DFT results

Task: estimate the r2SCAN result for monoclinic Dy2OS2 in P21/c.
Answer: phonon thermal conductivity κph in the direction where it is highest, from the Boltzmann equation with r2SCAN at 300 K 4.31 W m⁻¹ K⁻¹, κ-weighted median phonon MFP (r2SCAN, BTE, 300 K) 45.1 nm, mean κ_lat at 300 K with no phonon–isotope scattering (r2SCAN phonon BTE) 3.76 W m⁻¹ K⁻¹ and four-phonon (4ph) share of scattering among the phonons responsible for heat transport at 300 K from the Peierls–Boltzmann equation in r2SCAN 5 %